Simulation summary

formula, symmetry, system, functional, remark, substitution energy [eV]
AlPt3Ca2Si4, C222, "point defect Ni(Pt) (4-fold site), substitution level 1/9", SevenNet-l3i5 (machine-learned potential), -, 0.85
Rb2Sb2Al2O7, P-3m1, "F substituting for O (5-fold site), 1 in 14", DFT-r2SCAN, -, 0.03
AlGa3In4Sb8, Pm, "point defect Zn(Ga) (site 1 of 3), substitution level 1/6", AM05, doubtful: it includes the strain energy of another functional's geometry, 0.66
Rh3ZrB, Pm-3m, "point defect Cu(Rh), substitution level 1/24", PET-MAD-S 1.6 (machine-learned potential), -, 1.29
α-RbN3, I4/mcm, "Cs substituting for Rb, 1 in 8", DFT-r2SCAN, -, 0.02
Mg3ZrCu4, R-3m, "Mo substituting for Zr, 1 in 4", rev-vdW-DF2, doubtful: it includes the strain energy of another functional's geometry, 1.82
NiCo5S8, F-43m, "point defect Cu(Ni), substitution level 1/4", DFT-r2SCAN, -, 0.13
RhMo3Nb4, Pmmm, "point defect Sc(Nb) (next to 4 Mo and 4 Rh), substitution level 1/16", DFT-r2SCAN, -, -0.34
MoW3TaN5, P3m1, "point defect P(N) (site 1 of 5), substitution level 1/20", r2SCAN+D3(BJ)-ATM, -, 1.29
rhombohedral lithium niobate, R3c, "point defect Au(Li), substitution level 1/8", r2SCAN+D3(BJ), doubtful: it includes the strain energy of another functional's geometry, 5.89
BiLa2Te, R-3m, "point defect Se(Te), substitution level 1/7", BLYP, doubtful: it includes the strain energy of another functional's geometry, -0.64
Cu4Nb5Si4, I4/m, "point defect Pd(Cu), substitution level 1/12", PET-OMat-S (machine-learned potential), -, -0.56
Ti3Ir2NiAl3, P-62m, "Sn substituting for Al, 1 in 9", DFT-r2SCAN, -, 0.71
SnPd5P, P4/mmm, "point defect Sb(Sn), substitution level 1/4", r2SCAN+SOC, -, 0.61
Co2YGe2, Cmme, "point defect Pd(Co) (5-fold site), substitution level 1/12", DFT-PBEsol, -, -0.46
SnCdPSb, I212121, "vanadium on the Sn site, substitution level 1/8", DFT-r2SCAN, -, 0.42
Sr2GeTe4, Ama2, "I substituting for Te (site 3 of 3), 1 in 16", r2SCAN+SOC, doubtful: it includes the strain energy of another functional's geometry, -0.03
Hg2CdSeTe2, C2, "point defect Al(Cd), substitution level 1/4", OFR2, doubtful: it includes the strain energy of another functional's geometry, 0.58
RuSrGe3, I4mm, "point defect Os(Ru), substitution level 1/5", DFT-r2SCAN, -, 0.52
Ga8NiMg2, Cmmm, "point defect Cd(Ga) (site 2 of 3), substitution level 1/24", DFT-PBEsol, -, 0.15
BeNaAs, P63/mmc, "point defect Pb(Na), substitution level 1/8", DFT-PBEsol, -, 1.70
Sc3Fe8Ga, Cm, "Pt substituting for Fe (site 1 of 4), 1 in 24", PET-OMat-S (machine-learned potential), -, -1.13
BiSc2LaO6, Pmm2, "point defect Sb(Bi), substitution level 1/4", r2SCAN+SOC, doubtful: it includes the strain energy of another functional's geometry, -0.59
V7Rh, Im-3m, "Au substituting for Rh, 1 in 4", MACE-MPA-0 (machine-learned potential), -, 1.37